[mBJ] MgZnTe2 [P-4m2]: electron effective mass = 0.22 electron masses
[PBE] SrCaNCl [R3m]: electron effective mass = 0.60 electron masses
[GLLB-SC] CuAu-ordered GaP0.5As0.5 [P-4m2] (remark: doubtful): electron effective mass = 0.10 electron masses
[PBEsol] monoclinic Al3Ga3P4As2 [Cm], 2/2 SL: electron effective mass = 0.33 electron masses
[GLLB-SC] monoclinic ordered GeS0.25Se0.75 [Pm]: electron effective mass = 0.26 electron masses
[PBE+D3(BJ)] trigonal ordered In0.75Ga0.25Te0.5S0.5 [P3m1]: electron effective mass = 0.09 electron masses
[RPBE+D3(BJ)] zinc-blende AlAs [F-43m]: electron effective mass = 0.43 electron masses; vs measured: electron mass 0.71 m_e (zinc blende, density-of-states)
[r2SCAN] orthorhombic RbCuS2 [Cmcm]: electron effective mass = 0.75 electron masses
[PBEsol+D3(BJ)] tetragonal ordered Al0.5Ga0.5P [P-4m2], 2/2 SL (remark: doubtful): electron effective mass = 0.34 electron masses
[PBE] orthorhombic SnSSe [I212121]: electron effective mass = 0.33 electron masses
[PBEsol] monoclinic ordered ThNBr0.5Cl0.5 [P21/m], 2/2 SL: electron effective mass = 0.64 electron masses
[PW91] orthorhombic ordered Cd0.5Hg0.5S [Pmn21]: electron effective mass = 0.05 electron masses
[GLLB-SC] tetragonal ordered Ga0.5Al0.5As0.5P0.5 [P-4m2], 2/2 SL (remark: doubtful): electron effective mass = 0.19 electron masses
[PBEsol] monoclinic SnPbSTe [Pm], 1/1 SL: electron effective mass = 0.41 electron masses
[PBEsol] tetragonal KLaHfSnO6 [P4mm], 1/1 SL: electron effective mass = 0.37 electron masses
[r2SCAN+D3(BJ)] trigonal H2CaCdO2Cl2 [P3m1], 3/3 SL: electron effective mass = 0.54 electron masses
[r2SCAN+rVV10] 3R-MoSSe [R3m]: electron effective mass = 0.63 electron masses
[PBE+D3(BJ)] orthorhombic ordered Si0.5Ge0.5S2 [Pccm], 1/1 SL: electron effective mass = 0.79 electron masses
[r2SCAN] B4 MgSe: electron effective mass = 0.22 electron masses
[GLLB-SC] monoclinic ordered PbSnSe0.5S0.5Te [Pm], 1/1 SL (remark: doubtful): electron effective mass = 0.17 electron masses
[LDA] monoclinic ordered Na2Si0.5Ge0.5O3 [Cm], 1/1 SL: electron effective mass = 0.44 electron masses
[r2SCAN+D3(BJ)] ZrCl4 [P2/c] (remark: doubtful): electron effective mass = 3.14 electron masses
[PBEsol] trigonal ScInGa2O6 [P-3m1], 1/1 SL: electron effective mass = 0.31 electron masses
[PBE+rVV10L] trigonal ordered W0.5Mo0.5SeTe [P3m1]: electron effective mass = 0.51 electron masses